{"formula": "carborundum (SiC)", "sg": "P63mc, No. 186", "case": "Sc_Si at a triple Shockley stacking fault (3SSF) of type (5,3) on (0001), charge state -1 in 4H, measured from its bulk cubic site on whichever side of the polar fault is lower in energy, Zhdanov numbers listed towards the Si-terminated face", "xc": "HSE06 on r2SCAN geometries (VASP)", "remark": "not checked against measurements; uncertain by about 0.01 eV from the potential step across the fault", "E_site (cubic stacking, 0.9 Å from the fault midplane toward the anion face) [eV]": 0.324, "site energy at 1.6 Å from the fault center toward the cation face (hexagonal stacking) [eV]": 0.303, "segregation energy in a cubic-stacked layer 4.1 Å from the fault centre towards the cation face [eV]": 0.083}
{"formula": "amorphous InGaZnO4 of low density (5.53 g/cm³)", "case": "O atom (bonded to 2 In and 1 Zn; 3.81 Å from the defect) at an O vacancy holding one H (charge -1; as H on metal; the missing O was bonded to 2 In, 1 Ga and 1 Zn; nearest metals Zn at 1.6 Å, In at 2.0 Å, In at 2.7 Å, Ga at 3.3 Å and Zn at 3.4 Å)", "xc": "LAK on r2SCAN geometries", "remark": "such values missed their lab check; a learned potential made the glass; metals trap two of the electrons, and in HSE06 such forms are almost never as stable as charge +1; includes a lasting rearrangement of the glass", "¹⁷O quadrupole coupling C_Q (eQV_zz/h) [MHz]": 4.01}